Computed values

| compound | space group | functional | remark | magnetization M [μ_B/atom] | lab value |
|---|---|---|---|---|---|
| Heusler Cu$_2$TiIn | Fm-3m, No. 225 | r²SCAN | - | 0.0 | - |
| YAlF6 | R-3 | r2SCAN0 | - | 0.0 | - |
| rhombohedral PbSe | R-3, No. 148 | r2SCAN+rVV10 | - | 0.0 | - |
| tetragonal Pt$_3$Ga | I-4, No. 82 | r²SCAN | - | 0.0 | - |
| cubic CsMgSb | P2$_1$3, No. 198 | r²SCAN | - | 0.0 | - |
| orthorhombic VOF | Pmn2$_1$, No. 31 | r2SCAN+rVV10 | - | 0.7 | - |
| NaUOsO6 | Cm | r²SCAN | - | 0.0 | - |
| triclinic Ag$_2$PS$_3$ | P-1, No. 2 | r2SCAN+D4 | - | 0.0 | - |
| hexagonal Sc$_3$Ni$_3$Ga$_2$Si | P-62m, No. 189 | r²SCAN | - | 0.0 | - |
| hexagonal GdPdZn | P-62m, No. 189 | GGA-PBE | - | 0.0 | - |
| MnP2 | C2/m | r²SCAN | - | 0.0 | - |
| B2 LuMg | - | GGA-PBE | - | 0.0 | - |
| cubic KCoCrF$_6$ | F-43m, No. 216 | r²SCAN | - | 0.7 | - |
| LiErS2 | R-3m | r²SCAN | 4f moments left out | 0.0 | - |
| orthorhombic BaZnF$_4$ | Cmcm, No. 63 | r2SCAN+rVV10 | - | 0.0 | - |
| orthorhombic As$_2$O$_3$ | Pnn2, No. 34 | GGA-PBE | - | 0.0 | - |
| Heusler Co$_2$TiGa | - | GGA-PBE | - | 0.2 | saturation moment per atom 0.2 μB (L2_1) |
| monoclinic Li$_2$PdSb$_2$ | P2$_1$/c, No. 14 | r²SCAN | - | 0.0 | - |
| orthorhombic Li$_5$Cu$_2$O$_4$(O$_2$)$_2$ | Amm2, No. 38 | GGA-PBE | - | 0.0 | - |
| tetragonal LiInO$_2$ | I-42d, No. 122 | GGA-PBE | - | 0.0 | - |
| orthorhombic Si$_7$B$_6$O$_{23}$ | Ima2, No. 46 | r²SCAN | - | 0.0 | - |
| cubic TaCoOsBe | F-43m, No. 216 | r²SCAN | - | 0.0 | - |
| orthorhombic Mn$_3$Al$_2$Si$_4$ | C222, No. 21 | r²SCAN | - | 0.0 | - |
| YH2Cl | Cmcm | r2SCAN+rVV10 | - | 0.0 | - |